Simulation summary

The band of the bend of CH bonded to two C and Ru (mixed with the C-C stretch of CH bonded to two C and Ru; the 3rd highest in wavenumber of 6 such; 2 modes per cell) at the reacting site after the step O-H* + RuCpEt(CO)2 → O-Ru(C5H5)(CO)2* + C2H6 on α-cristobalite SiO₂(101) with a single-silanol density of 4.9 nm⁻² (A_cell = 1.6 nm²) was studied in r²SCAN+rVV10 (remark: such values missed their lab check in r2SCAN+rVV10; the product may have lower forms), where its ω_harm (lowest mode of the band) equals 1075 cm-1 and its harmonic frequency ω of the band's highest-frequency mode equals 1081 cm-1.